Crystal & Space group & Case & Functional & Frequency below which heat is carried (50%) [cm-1] & Frequency below which heat is carried (90%) [cm-1] \\
\hline
Ca2TeSe & R-3m & at 600 K & r2SCAN+rVV10 & 55 & 121 \\